{"formula": "Ni2PtCo2", "sg": "#139", "case": "(110) face, thickness t = 7.3 Å", "xc": "r²SCAN+rVV10", "remark": "doubtful: it includes the strain energy of another functional's geometry", "surface energy [J m-2]": 2.60}
{"formula": "L12 Pt3Mn", "case": "(311) face, thickness t = 5.8 Å", "xc": "r²SCAN", "remark": "doubtful: it includes the strain energy of another functional's geometry", "surface energy [J m-2]": 2.12}
{"formula": "Rh5V", "sg": "#65", "case": "(010) face, thickness t = 11.2 Å", "xc": "r²SCAN", "surface energy [J m-2]": 2.33}
{"formula": "Cu2GeSeTe2", "sg": "#44", "case": "(100) face, thickness t = 6.4 Å", "xc": "PET-OMat-S (machine-learned potential)", "surface energy [J m-2]": 0.30}
{"formula": "HfNi2Ge2", "sg": "#129", "case": "(100) face, thickness t = 7.5 Å", "xc": "r²SCAN+rVV10", "surface energy [J m-2]": 1.93}
{"formula": "ScY2Ge2", "sg": "#127", "case": "(100) face, thickness t = 10.9 Å", "xc": "r²SCAN", "surface energy [J m-2]": 1.56}
{"formula": "Rh3Ir", "sg": "#47", "case": "(110) face, thickness t = 10.9 Å", "xc": "WC", "remark": "doubtful: it includes the strain energy of another functional's geometry", "surface energy [J m-2]": 2.49}
{"formula": "MgRuO4", "sg": "P21/c", "case": "(001) surface, 7.5 Å film", "xc": "r²SCAN", "surface energy [J m-2]": 1.20}